Compound, Space group, Method, Average plasma frequency [eV]
Ru5ZnAl7, Cmmm, "r2SCAN, from the Fermi surface", 3.77
ZrTiNi2, Amm2, "r2SCAN, from the Fermi surface", 3.26
Ru5Si, "P-62m, no. 189", "r2SCAN, from the Fermi surface", 4.16
Hf2MoAl3, "P6_3/mmc, no. 194", "r2SCAN, from the Fermi surface", 2.57
Heusler Co2TiSi, -, "r2SCAN, from the Fermi surface", 2.99
Zr4Si5Se, "Cmcm, no. 63", "r2SCAN, from the Fermi surface", 2.76
RuSi, "Pnma, no. 62", "r2SCAN, from the Fermi surface", 3.47
Ru3Si, P4/mmm, "r2SCAN, from the Fermi surface", 5.86
WRe2Rh3, "P2/c, no. 13", "r2SCAN, from the Fermi surface", 5.45
Ti5Ta2Re3Ni2Cu6, P4/mmm, "r2SCAN, from the Fermi surface", 3.15
Au3Ti6N4, R3m, "r2SCAN, from the Fermi surface", 2.04
Ta2Co3Si, "P6_3/mmc, no. 194", "r2SCAN, from the Fermi surface", 2.92
fluorite-type CuAl2, Fm-3m, "r2SCAN, from the Fermi surface", 8.20
Ni7Si, "P4_332, no. 212", "r2SCAN, from the Fermi surface", 3.76
ThCo5, P6/mmm, "r2SCAN, from the Fermi surface", 3.30
MnFeCo2, P4/nmm, "r2SCAN, from the Fermi surface", 3.70
CoGa2Al, "Cmcm, no. 63", "r2SCAN, from the Fermi surface", 3.58
Co2OsAl3, P-3m1, "r2SCAN, from the Fermi surface", 4.28
MoReIr2, Pmm2, "r2SCAN, from the Fermi surface", 6.28
Ta2W2As, "P4mm, no. 99", "r2SCAN, from the Fermi surface", 4.04
TmIr, Pm-3m, "r2SCAN, from the Fermi surface", 3.98
ScFeCo, "Imma, no. 74", "r2SCAN, from the Fermi surface", 3.86
TiRh3Al2, P-3m1, "r2SCAN, from the Fermi surface", 3.46
Sr3LaAl8, "R3m, no. 160", "r2SCAN, from the Fermi surface", 4.02
Ru5GaAl7, "I4mm, no. 107", "r2SCAN, from the Fermi surface", 3.75
TaNi5, "Cmmm, no. 65", "r2SCAN, from the Fermi surface", 3.51
WRu2Ir, "Cmcm, no. 63", "r2SCAN, from the Fermi surface", 4.78
HfCo2Si2, P4/nmm, "r2SCAN, from the Fermi surface", 3.70
La3Ge5, P-62m, "r2SCAN, from the Fermi surface", 2.75
Co3AlSi5, "Imm2, no. 44", "r2SCAN, from the Fermi surface", 5.89
ThAl2, P6/mmm, "r2SCAN, from the Fermi surface", 2.18
γ-Ni31Si12, -, "r2SCAN, from the Fermi surface", 1.89